First-principles data

At the DFT-LDA level, NbCoSi (F-43m, No. 216) shows a directional harmonic mean hole mass ⟨1/mh*⟩⁻¹ of 0.522 m0, a Hill-averaged shear modulus GH of 118.4 GPa, an aggregate Young's modulus Y (VRH) of 301.2 GPa, a C11 of 381.3 GPa and a C12 of 140.0 GPa.
At the r²SCAN level, Al5P2As2Sb (R3m, No. 160) (at 3 GPa) shows a lowest zone-center optical phonon frequency (negative if imaginary) of 46.93 cm^-1.
At the HSE level, YNiGa (P6_3/mmc, No. 194) (remark: without LO-TO splitting) shows a highest phonon wavenumber at q = 0 (without LO–TO splitting) of 218 cm^-1.
According to DFT-LDA, RhAl3 (Pm-3n) has a ν_VRH of 0.241, a polycrystalline longitudinal sound velocity of 7.176 km s⁻¹, a transverse sound velocity vt of the polycrystalline aggregate of 4.191 km s⁻¹ and a θD^el of 571.8 K.
According to r²SCAN, niobium(III) nitride (P-62m, No. 189) has a density of states N(E) averaged over approximately EF ± 0.4 eV of 0.155 states/eV per atom and a highest Gamma-point phonon wavenumber of the calculated cell of 665.8 cm^-1.
At the optB88-vdW level, NiSnGe (F-43m, No. 216) shows a density of states N(E) averaged over approximately EF ± 0.2 eV of 0.416 states/eV per atom, a Fermi velocity averaged over the Fermi surface of 7.948 10⁵ m/s, a Hill-averaged shear modulus GH of 23.48 GPa, an aggregate Young's modulus Y (VRH) of 64.81 GPa, a C11 of 138.0 GPa and a C12 of 65.94 GPa.
At the r²SCAN level, titanium orthosilicate (P2/c, No. 13) shows a ρ of 4.339 g/cc, a mean nearest-neighbor separation of 1.792 Å, a lattice parameter along the a axis of 4.357 Å, a lattice parameter b of 5.235 Å, a c-axis length of 4.699 Å and a β (conventional cell) of 92.33 °.
At the r²SCAN+D3(BJ)+SOC level, Ba3HfTi2P6 (C2/m, No. 12) shows a calculated VBM–CBM gap of 0.00 eV.
At the r²SCAN level, Na2YSbO4 (P2/m) shows a cell volume per atom of 14.0 A^3/atom.
According to DFT-LDA, Cu2SbPS8 (C2, No. 5) (remark: doubtful: it includes the strain energy of another functional's geometry) has a ΔEf of -0.10 eV atom⁻¹.
According to optB88-vdW, CrHfWN3 (P3m1, No. 156) has a ΔEf of -0.85 eV atom⁻¹.
At the r²SCAN level, lime (CaO) (at 12 GPa) shows a lattice parameter along the a axis of 4.660 Å, a ρ of 3.680 g/cc, a mean nearest-neighbor separation of 2.330 Å, a d_min(Ca–first shell) of 2.330 Å, a largest Ca–ligand distance in the first coordination shell of 2.330 Å and a ΔV/V of -8.174 %. Measurements on CaO (cubic, Fm-3m) at ambient pressure find a = 4.811 Å. Measurements on CaO (lime, cubic, Fm-3m) at ambient pressure find a density of 3.32 g/cm³.